DFT results

Crystal  Functional  Remark  Result
one Ru atom on free-standing monolayer h-BN with a single B vacancy, at 6% biaxial tension  r2SCAN+rVV10  this method missed its lab check  E_bind at the most favourable binding site, free-atom reference, positive when bound 8.87 eV; transition-state energy for penetration relative to the free atom -8.24 eV; ΔE at the most stable site vs. bulk Ru -2.20 eV; formation energy of the pass-through transition state, referenced to bulk Ru -1.57 eV; energy at the global minimum site vs. adatom on the pristine sheet -7.40 eV; transition-state energy for passing through the sheet, relative to an adatom on the pristine sheet -6.77 eV
one Nb atom on free-standing pristine monolayer GaSe  rev-vdW-DF2 on r2SCAN+rVV10 geometries  the same calculation in r2SCAN+rVV10 missed its lab check  E_bind at the most favourable binding site, free-atom reference, positive when bound 4.34 eV